Calculated properties

Task: estimate the r²SCAN result for Au4Cr (space group #87) (remark: doubtful: it includes the strain energy of another functional's geometry).
Answer: ΔE_f -0.04 eV per atom

Task: estimate the PET-OMat-S+D3(BJ) (machine-learned potential) result for Hg2Mg5Se3Te4 (space group #160).
Answer: ΔE_f -0.73 eV per atom

Q: What does TM give for N2TaZr (space group #51)?
A: The ΔE_f is -1.46 eV per atom.

Task: estimate the MS0 result for CuIn4 (space group #229).
Answer: ΔE_f 0.03 eV per atom

Task: estimate the PBEsol result for In5NP2As2 (space group R3m).
Answer: ΔE_f -0.04 eV per atom

Q: What does r²SCAN+D3(BJ) give for PtSe6SnTi (space group #146)?
A: The ΔE_f is -0.67 eV per atom.

Task: estimate the BEEF-vdW result for Ge6Ta2Ti (space group #21).
Answer: ΔE_f -0.25 eV per atom

Q: What does r²SCAN+D4 give for AsF5Fr2O (space group #107)?
A: The ΔE_f is -2.55 eV per atom.

Q: What does LDA give for InAlSe2 (space group P4/mmm) (remark: doubtful: it includes the strain energy of another functional's geometry)?
A: The ΔE_f is -0.41 eV per atom.

Q: What does r²SCAN+D3(BJ) give for YAlI (space group P-3m1)?
A: The ΔE_f is -1.17 eV per atom.

Task: estimate the MACE-MPA-0 (machine-learned potential) result for FeNi3S4 (space group #215).
Answer: ΔE_f -0.41 eV per atom

Task: estimate the optB88-vdW result for AuSbTe (space group #15) (remark: doubtful: it includes the strain energy of another functional's geometry).
Answer: ΔE_f -0.08 eV per atom

Q: What does SCAN+rVV10 give for MoPt2Se3Te3 (space group #156)?
A: The ΔE_f is -0.32 eV per atom.

Q: What does SCAN give for Ir2O8TiW (space group #35) (remark: doubtful: it includes the strain energy of another functional's geometry)?
A: The ΔE_f is -1.86 eV per atom.

Task: estimate the HSE06 result for InNiF3 (space group Pm-3m).
Answer: ΔE_f -2.10 eV per atom

Q: What does r²SCAN give for BaO6Ru2Sr (space group #156)?
A: The ΔE_f is -2.00 eV per atom.